Computed values

ωB97M-V//r2SCAN+rVV10 gives the ligand transfer F* + CH3COOH → CH3COO* + HF, which hands CH3COO to a top Zr atom (originally bonded to 6 F) on β-ZrF4(100) (1.54 nm² cell) (remark: r2SCAN+rVV10 missed its lab check on barriers; a lower path may exist) a forward activation barrier starting from the adsorbed reactant of 1.11 eV, an ETS relative to the separated reactants of -0.65 eV and a reverse activation energy from the adsorbed products of 0.20 eV. rev-vdW-DF2//r2SCAN+rVV10 predicts that the reaction O-ZrCl3* + H2O → O-ZrCl2(OH)* + HCl (co-reactant's ligand exchange; following O-H* + ZrCl4 → O-ZrCl3* + HCl; the grafted Zr is bonded to one O and one OH of the surface) on OH-terminated amorphous HfO2 (6.7 OH nm⁻²) (1.19 nm² supercell) (remark: r2SCAN+rVV10 missed its lab check on barriers; a higher saddle may lie on the way; one patch of a glass that a learned potential made; the barrier may be largely the molecule's release from another site; the saddle may be that of another motion) has an E(TS) − E(adsorbed reactants) of 1.10 eV, an energy of the transition state with respect to the infinitely separated reactants of 0.12 eV, a reverse activation energy relative to the adsorbed products of 0.15 eV and an overall barrier Eb (biggest climb from any state to a downstream state, up to and including desorption) of 1.34 eV.